| Compound | System | Functional | Remark | C 1s core-level binding energy (CLBE, from the surface's pre-adsorption vacuum level, aligned to one measured peak) [eV] |
|---|---|---|---|---|
| bare β-Si3N4(0001) | C atom (bonded to 3 H and C; 3.5 Å above the adsorbate-free surface's top heavy atom; one of 3 alike) of intact adsorbed SiH2(NEt2)2, coverage 0.67 per nm² | HSE06 ΔSCF on r²SCAN+rVV10 geometries | its lab check passed, but had no case like this; the surface is metastable, as it has a lower form; partly dissociated, with a bond stretched by over 18%; at best metastable, as a reacted form is lower | 290.82 |
| α-cristobalite SiO2(101) slab terminated by 2.4 Me3SiO and 2.4 OH groups per nm² of surface | C atom (in C2H2; bonded to H and C, and to Si of the surface) of reacted C2H2 (turned into C3H5 (with CH3 from the slab, on Si)), surface coverage 0.61 nm⁻² | HSE06 ΔSCF on r²SCAN+rVV10 geometries | its lab check passed, but had no case like this; one of several forms of this termination; other products may be lower | 288.41 |
| bare monoclinic-phase HfO2 (001) substrate | C atom (bonded to H, 2 C and Ru, and to Hf of the surface; one of 2 alike) of intact adsorbed RuCp2, surface coverage 0.95 nm⁻² | HSE06 ΔSCF on r²SCAN+rVV10 geometries | its lab check passed, but had no case like this; the surface is metastable, as it has a lower form; a bond of the surface opens | 290.83 |